| Formula | System | Functional | Remark | Apparent barrier (transition state vs. separated reactants) [eV] | Surface reaction barrier starting from the adsorbed state [eV] | ΔE_rxn (separated reactants → adsorbed products) [eV] |
|---|---|---|---|---|---|---|
| a-SiO2 (4.1 OH/nm²) | reaction O-H* + Ru(dmbd)(CO)3 → O-Ru(CO)3(dmbd·H)* (Ru(dmbd)(CO)3 = tricarbonyl(2,3-dimethylbutadiene)ruthenium) at a full inhibitor layer of (dimethylamino)trimethylsilane (bound by SiMe3(NMe2) + H* → SiC3H9* + C2H7N; 2.8 per nm²), less one molecule per cell,, 1.45 nm² periodic slab model | r2SCAN+rVV10 | not checked against measurements; one patch of a glass that a learned potential made; the slab has a lower form | 1.52 | 2.17 | 0.30 |